Simulation summary

crystal  space group  case  theory  remark  result
In3AlAs4  P-43m  point defect W(i), alloy with an ordered atomic arrangement  r²SCAN+rVV10  this charge state isn't settled  nearest-neighbour distance dNN of W (neighbour: As), charge +4 2.50 Å; nearest-neighbour distance dNN of W (neighbour: As), charge +2 2.53 Å
zinc-blende AlAs  -  point defect W(Al)  DD-RSH-CAM  -  nearest-neighbour distance dNN of W (neighbour: As), charge +1 2.47 Å; distance of the W atom from the lattice site, charge +1 0.06 Å; nearest-neighbour distance dNN of W (neighbour: As), charge 0 2.49 Å; distance of the W atom from the lattice site, charge 0 0.06 Å; nearest-neighbour distance dNN of W (neighbour: As), charge -1 2.51 Å; distance of the W atom from the lattice site, charge -1 0.00 Å